According to r2SCAN+D3(BJ), a Sb_{S} center (site 2 of 3) in MoTa3S6Se2 (Imm2, No. 44) (1 in 12) has a substitution energy of 2.82 eV.
At the PBEsol level, Ta substituting for Nb in TiNbV4 (F-43m) (1 in 4) shows a substitution energy of -0.15 eV.